Computed values

Calculations on Ni2Ti13 (P-1) with EAM (force field) yield a lowest zone-center optical phonon frequency (negative if imaginary) of 74.97 cm⁻¹.
With SevenNet-0 (machine-learned potential), we obtain for Al5PdRh4 (P4/mmm) a lowest zone-center optical phonon frequency (negative if imaginary) of 56.50 cm⁻¹.
With GGA-PBEsol, we obtain for Zr3N2 (Immm) a lowest zone-center optical phonon frequency (negative if imaginary) of 167.8 cm⁻¹.
With GGA-PBEsol, we obtain for K2PtSb2 (Cmcm) a lowest zone-center optical phonon frequency (negative if imaginary) of -29.61 cm⁻¹.